## AlN, layered hexagonal, buckling suppressed by constraint, In dopant on 4.17% of cation sites, fully relaxed, single Al₄₆In₂N₄₈ SQS
r2SCAN+rVV10 results
volume per cation site: 19.80 Å³
c/a ratio: 1.265

## amorphous InGaZnO4, O atom (bonded to 3 In, 1 Ga and 1 Zn; to 2 In, 1 Ga and 1 Zn without the defect; 3.92 Å from the defect) at interstitial H (charge -1; as a hydroxyl; nearest metals Zn at 2.6 Å, Ga at 2.7 Å, In at 2.7 Å, Zn at 2.8 Å and Ga at 2.8 Å)
DFT-r2SCAN results
remark: such values missed their lab check; a learned potential made the glass; metals trap two of the electrons, and in HSE06 such forms are almost never as stable as charge +1
quadrupole coupling C_Q of ¹⁷O: -2.84 MHz
field-gradient asymmetry η: 0.31

## clean W(110), reaction Mo(CO)6 → Mo(CO)5* + CO* at a full inhibitor layer of 1,2,4-triazole (bound by triazole → C2H3N3*; 2.7 per nm²), 1.48 nm² surface unit cell, gas-phase pressure of 10 Pa
transition-state theory on optB88-vdW//r2SCAN+rVV10 results
remark: not checked against measurements; an unconfirmed saddle; with estimated vibrations
log10 of the rate constant of the reaction from the adsorbed state in s⁻¹ (250 °C): 12.2

## AlMeCl2 adsorbed on a free monolayer of MoS2, coverage 0.72 × 10¹⁴ cm⁻², molecular state
RPBE-D3//r2SCAN+rVV10 results
remark: not checked against measurements; counts from the monomer, though the vapour can be largely dimers
adsorption energy (negative if bound): -0.69 eV